Simulation summary

Task: estimate the r2SCAN meta-GGA result for CaMgPb (F-43m).
Answer: ΔHf -0.50 eV/atom

Task: estimate the DFT (PBE) result for gadolinium disulfide (P2_1/c, No. 14).
Answer: ΔHf -1.75 eV/atom

Task: estimate the DFT (PBE) result for NaHf2N3 (Cmc21).
Answer: ΔHf -1.27 eV/atom

Q: What does r2SCAN meta-GGA give for lithium iodide (P6_3/mmc, No. 194)?
A: The ΔHf is -1.36 eV/atom.
Measurements on LiI (cubic, Fm-3m) find a formation enthalpy of -270.3 kJ/mol, or -1.401 eV/atom (298 K).

Q: What does r2SCAN meta-GGA give for barium orthotitanate (Fmm2, No. 42)?
A: The ΔHf is -3.27 eV/atom.
Measurements on Ba2TiO4 (P21/c) find a formation enthalpy of -2243 kJ/mol (298 K).

Q: What does r2SCAN meta-GGA give for KTm(SO4)2 (C2/m, No. 12)?
A: The ΔHf is -2.27 eV/atom.

Q: What does r2SCAN meta-GGA give for NaNiFeO3 (P3m1)?
A: The ΔHf is -1.50 eV/atom.

Task: estimate the r2SCAN+U result for Cr2VO7 (P63).
Answer: ΔHf -2.05 eV/atom

Q: What does r2SCAN meta-GGA give for NaLi2Cu3O6 (C2/m, No. 12)?
A: The ΔHf is -1.21 eV/atom.

Task: estimate the r2SCAN meta-GGA result for D03 Fe3Ga.
Answer: ΔHf -0.06 eV/atom

Task: estimate the r2SCAN+rVV10 result for MnNiAs (P4/nmm, No. 129).
Answer: ΔHf -0.42 eV/atom

Q: What does r2SCAN+rVV10 give for ThI3Cl (P-1, No. 2)?
A: The ΔHf is -1.69 eV/atom.

Task: estimate the r2SCAN meta-GGA result for Zr3Ni2CuGa3 (P-62m).
Answer: ΔHf -0.61 eV/atom

Task: estimate the r2SCAN+rVV10 result for Cr3VCl8 (C2/m, No. 12).
Answer: ΔHf -1.52 eV/atom

Task: estimate the r2SCAN meta-GGA result for MnPbAs (P4/nmm, No. 129).
Answer: ΔHf -0.19 eV/atom

Task: estimate the HSE06 hybrid DFT result for Hf7Ge2O18 (P321).
Answer: ΔHf -3.14 eV/atom

Task: estimate the r2SCAN+rVV10 result for NaAuS (P42/ncm).
Answer: ΔHf -0.72 eV/atom

Task: estimate the r2SCAN+U result for nickel sesquioxide (Ia-3, No. 206).
Answer: ΔHf -0.92 eV/atom
In experiments on Ni2O3 (phase not stated), the formation enthalpy is -489.5 kJ/mol.

Q: What does r2SCAN+U give for Fe8Ge3O16 (Cm, No. 8)?
A: The ΔHf is -1.69 eV/atom.

Task: estimate the r2SCAN+rVV10 result for Eu2SiSe4 (P21).
Answer: ΔHf -1.57 eV/atom

Task: estimate the r2SCAN meta-GGA result for Lu3BiO6 (Ibca, No. 73).
Answer: ΔHf -3.17 eV/atom

Q: What does r2SCAN+rVV10 give for BiBeCl5 (P21/c)?
A: The ΔHf is -1.39 eV/atom.

Task: estimate the r2SCAN meta-GGA result for PbZr5Te3Se (P1, No. 1) (spin-restricted).
Answer: ΔHf -0.88 eV/atom

Q: What does r2SCANh give for Nowotny–Juza lithium zinc arsenide?
A: The ΔHf is -0.66 eV/atom.

Q: What does r2SCAN+rVV10 give for TiCl3 (C2/m)?
A: The ΔHf is -1.99 eV/atom.
When TiCl3 (phase not stated) is measured, the formation enthalpy is -165 kcal/mol (298 K).

Q: What does r2SCAN+rVV10 give for Pb2HgF6 (P-62c, No. 190)?
A: The ΔHf is -2.28 eV/atom.

Task: estimate the DFT (PBE) result for Rb3I2Cl3 (Cmcm, No. 63).
Answer: ΔHf -1.46 eV/atom

Task: estimate the r2SCAN+rVV10 result for KSrCl3 (R3c, No. 161).
Answer: ΔHf -2.63 eV/atom

Task: estimate the r2SCAN+rVV10 result for nickel perrhenate (C2/m, No. 12).
Answer: ΔHf -1.67 eV/atom

Q: What does r2SCAN meta-GGA give for Zr5GeSb3 (Cmcm, No. 63)?
A: The ΔHf is -0.78 eV/atom.

Q: What does r2SCAN meta-GGA give for Lu2CS (R-3m)?
A: The ΔHf is -1.56 eV/atom.

Q: What does r2SCAN meta-GGA give for Mn2Pd4AlSb (P4/mmm)?
A: The ΔHf is -0.59 eV/atom.